## cubic LaZn(110) on orthorhombic Sr3SiO(100)
r2SCAN+rVV10 results
closest atomic contact across the interface: 3.12 angstrom
potential step due to the interface dipole: 1.08 eV

## hexagonal NbSi2(0001) on orthorhombic BaSiO3(001)
r2SCAN+rVV10 results
closest atomic contact across the interface: 1.90 angstrom
potential step due to the interface dipole: 2.95 eV

## Fm-3m TiN(100) on I4/mmm Ba2PbO4(001)
r2SCAN+rVV10 results
closest atomic contact across the interface: 1.76 angstrom
potential step due to the interface dipole: 0.662 eV

## cubic CuI(110) deposited on cubic InP(110)
r2SCAN+rVV10 with HSE06 band edges results
valence band offset (CuI relative to InP): 0.124 eV
conduction band offset (CuI relative to InP): 1.30 eV

## β-In0.25Ga1.75O3–β-Al0.25In0.25Ga1.5O3 heterointerface on β-In0.25Ga1.75O3(−201)
a dielectric-dependent hybrid+SOC results
conduction band offset (β-Al0.25In0.25Ga1.5O3 relative to β-In0.25Ga1.75O3): 0.145 eV
theoretical band gap E_g of β-In0.25Ga1.75O3: 4.76 eV
theoretical band gap E_g of β-Al0.25In0.25Ga1.5O3: 4.88 eV

## cubic SrZrO3(100) deposited on hexagonal CuScO2(11-20)
r2SCAN+rVV10 with HSE06 band edges results
valence band offset (SrZrO3 relative to CuScO2): -1.21 eV
conduction band offset (SrZrO3 relative to CuScO2): -0.0138 eV

## Pm-3m ThTe(110) on P63/mmc Ti2AlN(0001)
r2SCAN+rVV10 results
ideal work of separation: 2.72 J/m^2
closest atomic contact across the interface: 2.81 angstrom
work function of ThTe minus that of Ti2AlN: -2.24 eV

## TlInGa2Se4 (space group I422, tetragonal)
DFT-r2SCAN results
volume: 26.4 Å³/atom